DFT results

* Ba₂CuO₂I in R3̄m: PET-OMAD-S (machine-learned potential) K_0 41 GPa
* Ba₄SeTe₃ in Pmmm: DFT (PBEsol) K_0 34 GPa
* La₄SeS₃F₄ in Fmm2: DFT (PBEsol) K_0 93 GPa
* Ba2GaNbO6 in Fm-3m: PET-MAD-S 1.6 (machine-learned potential) K_0 160 GPa
* Y₂S₂BrI in Pmm2: HSE06+D3(BJ) K_0 27 GPa
* tin silicide (Sn₃Si₅) in R3m: rev-vdW-DF2 K_0 60 GPa
* Ni-Pt-Pd compound NiPt₂Pd in P4/mmm: DFT (PBEsol) K_0 245 GPa
* calcium lanthanum indium sulfide (CaLa₂InS) in P4/mmm: DFT (PBEsol) K_0 51 GPa
* C₂GeSi₇ in R3m: DFT (PBEsol) K_0 99 GPa
* SrIrAs in P63/mmc: DFT (PBEsol) K_0 90 GPa
* Mo-W-Al compound Mo₃W₂Al in P4/mmm: DFT (PBEsol) K_0 243 GPa
* InAlBAs3 in Pmn21: DFT (PBEsol) K_0 76 GPa